Simulation summary

| crystal | symmetry | case | functional | formation energy [eV] |
|---|---|---|---|---|
| orthorhombic HgZn3Se4 | Pmn21 | point defect Vac_Hg[0], Hg-rich | r²SCAN+rVV10 | 2.37 |
| tetragonal NdRh2P2 | P4/nmm | point defect Vac_Nd[0], Nd-rich | DFT (r2SCAN) | 4.83 |